First-principles data

Formula; Space group; Case; Functional; Remark; Result
MnSi2; I4/mmm; -; LDA; -; net moment 0.28 μB/atom
YZr2Ni3Al3; Imm2; -; PBE; -; longest distance from Ni to its first shell of neighbours 2.779 Å
Cu2GaAlO4; Pnnm; -3% biaxial strain in the (001) plane; CHGNet 0.3.0 (machine-learned potential); -; "energy relative to the unstrained cell 22.96 meV/atom; mean in-plane stress, positive in tension -12.12 GPa"
ScGaZnO4; R3m, rhombohedral; on the lattice of InGaZnO4; PET-MAD-S 1.6+D3(BJ) (machine-learned potential); without LO-TO splitting; top optical phonon 649 cm-1
GaPt7; Fm-3m, cubic; -; PBEsol; -; "density of states within about 0.2 eV of the Fermi level 1.129 states/eV per atom; shear modulus (Hill average) 72.28 GPa; Young's modulus (Hill average) 199.1 GPa; elastic constant C11 345.5 GPa; elastic constant C12 232.3 GPa; elastic constant C44 85.12 GPa"
CdNiCl4; C2/m, monoclinic; -; r2SCAN+rVV10; -; net moment 0.33 μB/atom
TlGaBi2; P4/mmm, tetragonal; -; PBEsol; -; "density of states within about 0.2 eV of the Fermi level 0.433 states/eV per atom; mean Fermi velocity 7.225 10⁵ m/s"
selenium; Pm-3m, cubic; -; LDA; doubtful: it includes the strain energy of another functional's geometry; energy relative to the P3221 structure 28.55 meV/atom
LaBiAl2O6; Fm-3m, cubic; -; PBE; doubtful: it includes the strain energy of another functional's geometry; energy of formation -2.62 eV/atom
BiTeI; -; sheet, -0.75% biaxial strain in its plane; PBEsol+D3; doubtful; electron affinity 3.91 eV
AgLaTa2O7; P4/mmm, tetragonal; -; SevenNet-l3i5 (machine-learned potential); without LO-TO splitting; top optical phonon 837 cm-1
gallium(II) selenide; -; two-dimensional structure; HSE06@PBE; -; electron affinity 3.30 eV